First-principles data

Crystal & Symmetry & Method & Result \\
\hline
BaSrCu$_4$Si$_2$ & P-6m2, no. 187 & r²SCAN & nearest neighbours (Cu–Si) 2.42 Å; nearest neighbours (Sr–Cu) 2.99 Å; nearest neighbours (Ba–Cu) 3.18 Å \\
Ca$_2$MgPt$_2$ & C2/c, no. 15 & r²SCAN & nearest neighbours (Mg–Pt) 2.63 Å; nearest neighbours (Ca–Pt) 3.04 Å \\
CaRhZnSi$_2$ & I-4m2, no. 119 & r²SCAN & nearest neighbours (Si–Si) 2.40 Å; nearest neighbours (Rh–Si) 2.44 Å; nearest neighbours (Zn–Si) 2.44 Å; nearest neighbours (Ca–Si) 3.12 Å \\
Ca$_2$NiPoO$_6$ & P2$_1$/c, no. 14 & r2SCAN+U & nearest neighbours (Po–O) 2.05 Å; nearest neighbours (Ni–O) 2.07 Å; nearest neighbours (Ca–O) 2.33 Å \\
CsPrMo$_2$O$_8$ & Pccm, no. 49 & r²SCAN & nearest neighbours (Mo–O) 1.72 Å; nearest neighbours (Pr–O) 2.42 Å; nearest neighbours (Cs–O) 3.14 Å \\
Ni$_6$SnTeSe & I4mm, no. 107 & r²SCAN & nearest neighbours (Ni–Se) 2.32 Å; nearest neighbours (Ni–Te) 2.54 Å; nearest neighbours (Ni–Ni) 2.60 Å; nearest neighbours (Ni–Sn) 2.60 Å \\
LiCuPu$_2$O$_8$ & Cmmm, no. 65 & r2SCAN+U & nearest neighbours (Pu–O) 1.84 Å; nearest neighbours (Cu–O) 1.87 Å; nearest neighbours (Li–O) 1.94 Å \\
Cs3CeAc3Se8 & R-3m & r2SCAN+rVV10 & nearest neighbours (Ce–Se) 2.89 Å; nearest neighbours (Ac–Se) 3.10 Å; nearest neighbours (Cs–Se) 3.63 Å \\
Sc$_4$AgZn$_3$ & P4/mmm, no. 123 & r²SCAN & nearest neighbours (Sc–Zn) 2.88 Å; nearest neighbours (Sc–Ag) 2.95 Å \\
NaIBr4 & C2/c & r2SCAN+rVV10 & nearest neighbours (I–Br) 2.65 Å; nearest neighbours (Na–Br) 2.91 Å \\
LuScO$_3$ & P6$_3$cm, no. 185 & r²SCAN & nearest neighbours (Sc–O) 2.03 Å; nearest neighbours (Lu–O) 2.24 Å \\
Ac$_2$NiSnO$_6$ & P2$_1$/c, no. 14 & r2SCAN+U & nearest neighbours (Sn–O) 2.06 Å; nearest neighbours (Ni–O) 2.09 Å; nearest neighbours (Ac–O) 2.52 Å \\
Tl$_3$SrZn$_2$F$_9$ & P-3m1, no. 164 & r²SCAN & nearest neighbours (Zn–F) 1.99 Å; nearest neighbours (Sr–F) 2.38 Å; nearest neighbours (Tl–F) 2.82 Å \\
Ba$_4$SrLa$_3$Te$_8$ & R-3m, no. 166 & r2SCAN+rVV10 & nearest neighbours (La–Te) 3.27 Å; nearest neighbours (Sr–Te) 3.30 Å; nearest neighbours (Ba–Te) 3.43 Å \\
RbCu$_4$S$_3$ & P4/mmm, no. 123 & r²SCAN & nearest neighbours (Cu–S) 2.30 Å; nearest neighbours (Rb–S) 3.44 Å \\
Rb$_2$PbPaSe$_4$ & P2/m, no. 10 & r2SCAN+rVV10 & nearest neighbours (Pa–Se) 2.83 Å; nearest neighbours (Pb–Se) 3.06 Å; nearest neighbours (Rb–Se) 3.35 Å \\
NpPuBr$_5$ & P2$_1$/m, no. 11 & r2SCAN+rVV10 & nearest neighbours (Np–Br) 2.93 Å; nearest neighbours (Pu–Br) 2.99 Å \\
Sr$_4$MnAs$_4$ & P4$_2$/nmc, no. 137 & r2SCAN+rVV10 & nearest neighbours (Mn–As) 2.42 Å; nearest neighbours (Sr–As) 3.17 Å \\
Mg4RhAg & P4/mmm & r²SCAN & nearest neighbours (Mg–Rh) 2.69 Å; nearest neighbours (Mg–Ag) 2.83 Å \\
Pr2Si2O7 & P21/c & r²SCAN & nearest neighbours (Si–O) 1.61 Å; nearest neighbours (Pr–O) 2.30 Å \\
Sr3LaMn4O12 & P-42m & r2SCAN+U & nearest neighbours (Mn–O) 1.92 Å; nearest neighbours (La–O) 2.55 Å; nearest neighbours (Sr–O) 2.59 Å \\
Mg$_8$Ga$_2$Al & Immm, no. 71 & r²SCAN & nearest neighbours (Mg–Ga) 2.82 Å; nearest neighbours (Mg–Al) 2.95 Å; nearest neighbours (Mg–Mg) 2.99 Å \\
NbNiCuZn & P4mm & r²SCAN & nearest neighbours (Ni–Zn) 2.48 Å; nearest neighbours (Cu–Zn) 2.54 Å; nearest neighbours (Nb–Ni) 2.67 Å \\
K$_2$MnBr$_4$Cl$_2$ & C2/m, no. 12 & r2SCAN+U+rVV10 & nearest neighbours (Mn–Cl) 2.28 Å; nearest neighbours (Mn–Br) 2.48 Å; nearest neighbours (K–Cl) 3.20 Å \\